amorphous HfO2 with 6.7 OH per nm², reaction HfCl4 → HfCl3* + Cl* at a full inhibitor layer of hexafluoroacetylacetone (enol) (bound by Hhfac + OH* → C5HO2F6* + H2O; 2.5 per nm²), less one molecule per cell,, 1.19 nm² cell by rev-vdW-DF2//r2SCAN+rVV10 (remark: not checked against measurements; one patch of a glass that a learned potential made; the reference layer relaxed to a lower form) → ETS − E(separated reactants) -0.69 eV, activation energy from the adsorbed state 0.37 eV, inhibitor-induced shift in transition-state energy (inhibited minus uninhibited surface, each at its best site) 1.07 eV, energy of the adsorbed products relative to the separated reactants -1.43 eV
amorphous SiO2 surface with an OH density of 4.1 nm⁻², reaction O-H* + HfCl4 → O-HfCl3* + HCl at a full inhibitor layer of (tert-butyl)(dimethylamino)dimethylsilane (bound by SiMe2(tBu)(NMe2) + H* → SiC6H15* + C2H7N; 2.1 per nm²), 1.45 nm² cell, gas at 10 Pa by transition-state theory on HSE06-D3(BJ)//r2SCAN+rVV10 (remark: not checked against measurements; one patch of a glass that a learned potential made; the slab has a lower form; with estimated vibrations) → log10 of the net rate per site in s⁻¹ at 150 °C, ignoring competing reactions -0.4, log10 of the net rate per site in s⁻¹ at 250 °C, ignoring competing reactions -0.5, log10 of the net rate per site in s⁻¹ at 350 °C, ignoring competing reactions -0.5
clean TiN(100), reaction [C11H19O2]* + Ru(tmm)(CO)3 → [C11H19O2]Ru(tmm)(CO)2* + CO (Ru(tmm)(CO)3 = tricarbonyl(trimethylenemethane)ruthenium) at a full inhibitor layer of 2,2,6,6-tetramethyl-3,5-heptanedione (enol) (bound by Hthd → C11H19O2* + ½ H2; 1.7 per nm²), less one molecule per cell,, 1.78 nm² cell, gas at 10 Pa by transition-state theory on rev-vdW-DF2//r2SCAN+rVV10 (remark: not checked against measurements; a lower path may exist; a structure isn't fully relaxed; from a constrained structure, not a true saddle; its electronic state is in doubt; with estimated vibrations) → Ea(from adsorbed state, 250 °C) in the Arrhenius rate law 3.89 eV, log10 of the rate constant from the adsorbed state in s⁻¹ at 250 °C -24.4, log10 of the reactive uptake coefficient at 250 °C -34.6
wurtzite CoO(0001) with 5.7 bridging OH per nm² (a model of cobalt's native oxide), MoO2Cl2 adsorbed on a full inhibitor layer of acetylacetone (enol) (bound by Hacac + OH* → C5H7O2* + H2O; 2.8 per nm²), less one molecule per cell,, 1.40 nm² cell by rev-vdW-DF2//r2SCAN+rVV10 (remark: not checked against measurements; includes a rearrangement of the surface; this method nearly closes the oxide's gap) → molecular adsorption energy (negative if bound) -2.97 eV
clean W(110) surface, reaction MoCl5 → MoCl4* + Cl* at a full inhibitor layer of acetone (bound by acetone → C3H5O* + ½ H2; 4.7 per nm²), 1.48 nm² cell, gas at 10 Pa by transition-state theory on optB88-vdW//r2SCAN+rVV10 (remark: not checked against measurements; a product has no bond to the surface, and might desorb; an unconfirmed saddle; each molecule is taken to wait as the bound ion; the adsorbed precursor is ionized, so this holds only at about one per cell; the inhibitors move aside, over an unknown barrier; the product can fall back, so it assumes a further step that takes 1 s; with estimated vibrations) → log10 of the net rate per site in s⁻¹ at 250 °C, ignoring competing reactions -4.6, log10 of the net rate per site in s⁻¹ at 400 °C, ignoring competing reactions -4.5, log10 of the net rate per site in s⁻¹ at 550 °C, ignoring competing reactions -6.1
clean Ru(0001) surface, reaction [C4H9N]H* + Ru(EtCp)2 → [C4H9N]Ru(EtCp)* + EtCpH (Ru(EtCp)2 = bis(ethylcyclopentadienyl)ruthenium) at a full inhibitor layer of butylamine (bound by BuNH2 → C4H10N* + ½ H2; 2.5 per nm²), 1.57 nm² cell, gas at 10 Pa by transition-state theory on optB88-vdW//r2SCAN+rVV10 (remark: not checked against measurements; an unconfirmed saddle; the separated products may be too high; with estimated vibrations) → log10 of the net rate per site in s⁻¹ at 150 °C, ignoring competing reactions -20.2, log10 of the net rate per site in s⁻¹ at 250 °C, ignoring competing reactions -15.7, log10 of the net rate per site in s⁻¹ at 350 °C, ignoring competing reactions -13.0
La2O3(0001) (hexagonal, hydroxylated, 10.0 OH/nm²), reaction O-H* + MoCl5 → O-MoCl4* + HCl at a full inhibitor layer of aniline (bound by aniline + OH* → C6H6N* + H2O; 3.3 per nm²), 1.20 nm² cell by HSE06-D3(BJ)//r2SCAN+rVV10 (remark: not checked against measurements; a surface atom is drawn up, over an unknown barrier; from a constrained structure, not a true saddle; the adsorbed precursor is ionized, so this holds only at about one per cell; the reference layer relaxed to a lower form; the slab has a lower form; the surface has many forms, and lower ones may exist; the true top may be higher) → activation energy from the adsorbed state 0.83 eV
clean Cu(111) surface, reaction Hf(OiPr)4 → C12H27HfO4* + H* (by C-H scission; Hf(OiPr)4 = tetraisopropoxohafnium) at a full inhibitor layer of acetylacetone (enol) (bound by Hacac → C5H7O2* + ½ H2; 2.7 per nm²), 1.48 nm² cell, gas at 10 Pa by transition-state theory on optB88-vdW//r2SCAN+rVV10 (remark: not checked against measurements; an unconfirmed saddle; the inhibitors move aside, over an unknown barrier; with estimated vibrations) → log10 of the rate constant from the adsorbed state in s⁻¹ at 250 °C 4.8
hydroxylated monoclinic ZrO2(-111), with 4.5 bridging OH per nm², reaction O-H* + HfCp2Cl2 → O-Hf(C5H5)Cl2* + CpH (HfCp2Cl2 = dichlorobis(cyclopentadienyl)hafnium), 1.33 nm² cell, gas at 10 Pa by transition-state theory on rev-vdW-DF2//r2SCAN+rVV10 (remark: this method missed its lab check on sticking probabilities; a higher saddle may lie on the way; a lower path may exist; includes a rearrangement of the surface; other bonds change too) → Ea(from adsorbed state, 250 °C) in the Arrhenius rate law 0.99 eV, log10 of the rate constant from the adsorbed state in s⁻¹ at 250 °C 4.1
clean Mo(110) surface, reaction MoF6 → MoF4* + F* + F* at a full inhibitor layer of aniline (bound by aniline → C6H6N* + ½ H2; 2.6 per nm²), 1.54 nm² cell by optB88-vdW//r2SCAN+rVV10 (remark: not checked against measurements; the inhibitors move aside, over an unknown barrier) → ETS − E(separated reactants) -0.98 eV, energy of the adsorbed products relative to the separated reactants -2.32 eV
amorphous Al2O3 surface with an OH density of 7.2 nm⁻², MoCl5 adsorbed on a full inhibitor layer of benzoic acid (bound by PhCOOH + OH* → C7H5O2* + H2O; 4.5 per nm²), less one molecule per cell,, 1.11 nm² cell, gas at 10 Pa by transition-state theory on rev-vdW-DF2//r2SCAN+rVV10 (remark: not checked against measurements; one patch of a glass that a learned potential made; the slab has a lower form; with estimated vibrations) → log10(equilibrium coverage) of the molecularly adsorbed species at 400 °C, as a fraction of sites and with reactions neglected -8.3
a-Si3N4 with 4.3 NH2/nm² and 4.3 NH/nm², reaction Ru(acac)2(CO)2 → RuC12H14O6* (in which the surface's Si-N bond parts; Ru(acac)2(CO)2 = bis(acetylacetonato)dicarbonylruthenium), 2.33 nm² cell, gas at 10 Pa by transition-state theory on optB88-vdW//r2SCAN+rVV10 (remark: r2SCAN+rVV10 missed its lab check on sticking probabilities; its edge-sharing tetrahedra may be unusually reactive; one patch of a glass that a learned potential made; the product can fall back, so it assumes a further step that takes 1 s; the slab has a lower form) → log10 of the net rate per site in s⁻¹ at 150 °C, ignoring competing reactions -7.6, log10 of the net rate per site in s⁻¹ at 250 °C, ignoring competing reactions -7.5, log10 of the net rate per site in s⁻¹ at 350 °C, ignoring competing reactions -8.8, log10 of the net rate per site in s⁻¹ at 450 °C, ignoring competing reactions -9.8
Ge(100) (2×1) reconstructed surface with every dimer atom capped by one H, RuO4 adsorbed, 1.28 nm² cell, gas at 10 Pa by transition-state theory on optB88-vdW//r2SCAN+rVV10 (remark: not checked against measurements; an electron probably moves on adsorption) → log10(equilibrium coverage) of the molecularly adsorbed species at 250 °C, as a fraction of sites and with reactions neglected -5.7